DFT results

chalcopyrite CuAlS$_{2}$, temperature: 600, carriers: electrons, doping: 19 by r²SCAN => AMSET electron mobility along the second-best axis at 600 K 64 cm²/(V s), relative contribution of polar optical phonons to electron scattering in the pure crystal at 600 K 95 %, electron POP scattering rate at 600 K (undoped crystal) 65.2 per ps, electron drift mobility μ computed using AMSET at a carrier density of 10¹⁹ cm⁻³ and 600 K 37 cm²/(V s), electrical conductivity σ calculated with AMSET for 10¹⁹ cm⁻³ electron doping at 600 K 59 S/cm, (S²σ)_max along the best-performing axis (n-type, T = 600 K, AMSET) 25.1 μW/(cm K²)
Sr2Bi2Te5 [P-3m1], temperature: 600, carriers: electrons, doping: 19 by r²SCAN => AMSET electron mobility along the second-best axis at 600 K 35 cm²/(V s), relative contribution of polar optical phonons to electron scattering in the pure crystal at 600 K 98 %, electron POP scattering rate at 600 K (undoped crystal) 166.4 per ps, electron drift mobility μ computed using AMSET at a carrier density of 10¹⁹ cm⁻³ and 600 K 22 cm²/(V s), electrical conductivity σ calculated with AMSET for 10¹⁹ cm⁻³ electron doping at 600 K 36 S/cm, (S²σ)_max along the best-performing axis (n-type, T = 600 K, AMSET) 2.8 μW/(cm K²)
Bi$_{2}$AsS$_{2}$ [No. 12], temperature: 600, carriers: electrons, doping: 19 by r²SCAN => AMSET electron mobility along the second-best axis at 600 K 18 cm²/(V s), relative contribution of polar optical phonons to electron scattering in the pure crystal at 600 K 92 %, electron POP scattering rate at 600 K (undoped crystal) 124.4 per ps, electron drift mobility μ computed using AMSET at a carrier density of 10¹⁹ cm⁻³ and 600 K 33 cm²/(V s), electrical conductivity σ calculated with AMSET for 10¹⁹ cm⁻³ electron doping at 600 K 166 S/cm, (S²σ)_max along the best-performing axis (n-type, T = 600 K, AMSET) 32.6 μW/(cm K²)
Ca$_{2}$P$_{2}$Se$_{6}$ [No. 14], temperature: 600, carriers: electrons, doping: 19 by r²SCAN => AMSET electron mobility along the second-best axis at 600 K 1 cm²/(V s), relative contribution of polar optical phonons to electron scattering in the pure crystal at 600 K 98 %, electron POP scattering rate at 600 K (undoped crystal) 462.4 per ps, electron drift mobility μ computed using AMSET at a carrier density of 10¹⁹ cm⁻³ and 600 K 2 cm²/(V s), electrical conductivity σ calculated with AMSET for 10¹⁹ cm⁻³ electron doping at 600 K 3 S/cm, (S²σ)_max along the best-performing axis (n-type, T = 600 K, AMSET) 6.5 μW/(cm K²)